First-principles data

Calculations on Y3MgC3 (Pmma) with r²SCAN+rVV10 yield an interband ε2 (0.5 eV) of 40, an interband ε2 (0.75 eV) of 27, an interband ε2 (1 eV) of 21, an interband ε2 (1.25 eV) of 15, an interband ε2 (1.5 eV) of 11 and an interband ε2 (2 eV) of 7.3.